Calculated properties

According to hybrid DFT (HSE06), C on Si's site near the interface of nitrided SiO2 on the polar faces of 4H-SiC (0.7 Å into the 4H-SiC from interface 1, the Si face, (0001), of 4H-SiC against nitrided SiO2, at a site bonded to 3 C + 1 N) (remark: one site in one model; this method missed its lab check) has an isotropic C$\bar{1}$3 hyperfine coupling of the atom with the largest spin density, charge state -1 of 127.8 MHz.